Q: What does r2SCAN+D3(BJ)-ATM give for a V_Se (q = 0) center (next to 2 Hf and 1 Zr) in HfZrSe3Te (space group C2/m) (36-atom cell) (remark: doubtful: the moment doesn't fit the electron count, so bands are partly filled on this k-mesh)?
A: The net spin moment of the cell is 0.506 μB and the largest spin moment on one atom is 0.057 μB.

Task: estimate the PBEsol+SOC result for Fe substituting for Mg in bridgmanite (MgSiO3) (space group Pnma) (1 in 8).
Answer: net spin moment of the cell 3.998 μB, largest spin moment on one atom 3.514 μB and largest orbital moment on one atom, in size 0.104 μB

Q: What does vdW-DF2 give for Ir substituting for Mg in antifluorite Mg2Ge (space group Fm-3m) (1 in 32) (remark: doubtful: the moment doesn't fit the electron count, so bands are partly filled on this k-mesh)?
A: The net spin moment of the cell is 1.815 μB and the largest spin moment on one atom is 0.653 μB.

Task: estimate the r2SCAN meta-GGA result for a v_V (q = 0) center in VAl4O7 (space group Cmcm) (48-atom cell).
Answer: net spin moment of the cell 7 μB and largest spin moment on one atom 2.050 μB

Task: estimate the HSE06 hybrid DFT result for a S_As center (site 1 of 2) in InAl4As2Sb3 (space group R3m) (12.5% S) (remark: doubtful).
Answer: net spin moment of the cell 0.000 μB and largest spin moment on one atom 0.027 μB

Task: estimate the LDA+U result for a N_O center (4-fold site) in Ba3Fe2O5Br2 (space group I213) (1 in 10) (remark: not the ground state).
Answer: net spin moment of the cell 19 μB and largest spin moment on one atom 4.252 μB

Task: estimate the DFT (PBEsol) result for a Li_i (q = 0) center in Li4NpO5 (space group I4/m) (30-atom cell).
Answer: net spin moment of the cell 4 μB and largest spin moment on one atom 1.222 μB

Task: estimate the rVV10 result for a V_Ga (q = 0) center (site 1 of 3) in In5Ga3Se8 (space group Pm) (32-atom cell) (remark: doubtful: the moment doesn't fit the electron count, so bands are partly filled on this k-mesh).
Answer: net spin moment of the cell 0.572 μB and largest spin moment on one atom 0.068 μB

Q: What does rVV10 give for a neutral Br vacancy in NbOBrI2 (space group C2/m) (30-atom cell)?
A: The net spin moment of the cell is 1 μB.

Q: What does r2SCAN+D3(BJ) give for a Sn_Sb center in SbSeCl (space group R-3m) (1 in 8) (remark: doubtful: the moment doesn't fit the electron count, so bands are partly filled on this k-mesh)?
A: The net spin moment of the cell is 0.778 μB and the largest spin moment on one atom is 0.181 μB.

Task: estimate the HSE06 hybrid DFT result for a V_Sc (q = 0) center (site 2 of 2) in Y2Sc4InN7 (space group R-3m) (42-atom cell) (remark: doubtful).
Answer: net spin moment of the cell 1 μB

Task: estimate the r2SCAN+rVV10 result for a Cd_Ti center (site 2 of 2) in La4Ti3O12 (space group R-3) (1 in 6).
Answer: net spin moment of the cell 2 μB and largest spin moment on one atom 0.603 μB

Task: estimate the r2SCAN meta-GGA result for a P_S center (site 3 of 3) in ZrSn2S3Se3 (space group P3m1) (1 in 12).
Answer: net spin moment of the cell 1 μB and largest spin moment on one atom 0.415 μB

Task: estimate the r2SCAN meta-GGA result for a C_S center (site 1 of 3) in AgCu2PS4 (space group Pmn21) (1 in 16).
Answer: net spin moment of the cell 1.994 μB and largest spin moment on one atom 0.417 μB

Task: estimate the DFT (PBEsol) result for a Co_Mg center in ilmenite-type MgGeO3 (12.5% Co).
Answer: net spin moment of the cell 3 μB and largest spin moment on one atom 2.498 μB

Task: estimate the rVV10 result for a Ca_Mo center in 2H-MoSe2 (5.56% Ca) (remark: doubtful: the moment doesn't fit the electron count, so bands are partly filled on this k-mesh).
Answer: net spin moment of the cell 1.452 μB and largest spin moment on one atom 0.170 μB